First-principles data

cubic (zinc-blende) ZnS(110) with one H2S per top Zn, 1/3 dissociated as SH + H, etch step *Zn + *SH + HCl(g) → *Zn-Cl + H2S(g) (HCl turning SH into H2S), 1.22 nm² surface cell
functional: RPBE//r2SCAN+rVV10
remark: not checked against measurements; the reference surface relaxed to a lower form
adsorption energy of the reactant in the initial state, negative when bound: 0.00 eV
reaction energy from the separated reactants to the separated products: -0.46 eV
reaction energy from the separated reactants to the separated products, at the best site found: -0.44 eV

hydroxylated α-cristobalite SiO2(101) with 4.9 single silanols per nm², reaction O-Ni(dmamp)* + H2O → O-Ni(OH)* + Hdmamp (co-reactant's ligand exchange; following O-H* + Ni(dmamp)2 → O-Ni(dmamp)* + Hdmamp; the grafted Ni is bonded to one O and one OH of the surface; dmamp = 1-dimethylamino-2-methyl-2-propoxo), 1.63 nm² surface cell
functional: rev-vdW-DF2//r2SCAN+rVV10
remark: not checked against measurements; its electronic state is in doubt; the reference surface isn't in its lowest form; the reference surface relaxed to a lower form
ΔE_ads before reaction (negative if bound): -0.50 eV
reaction energy from separated reactants to separated products: 1.62 eV
reaction energy at the most stable site found, from separated reactants to separated products: 1.33 eV
reaction energy from separated reactants to adsorbed products, before desorption: -0.25 eV

hydroxylated bixbyite In2O3(111), with 3.4 bridging OH per nm², reaction OH* + H2S → SH* + H2O (surface group's replacement), 1.78 nm² cell
functional: r2SCAN+rVV10
remark: not checked against measurements
ΔE_ads before reaction (negative if bound): -0.61 eV

5-fold site of α-AlF3(01-12), ligand transfer F* + Hacac → acac* + HF, which hands acac to a top Al atom (originally bonded to 5 F), 1.92 nm² surface cell
functional: rev-vdW-DF2//r2SCAN+rVV10
remark: not checked against measurements
adsorption energy of the reactant in the initial state, negative when bound: -2.08 eV
reaction energy from the separated reactants to the separated products: -1.03 eV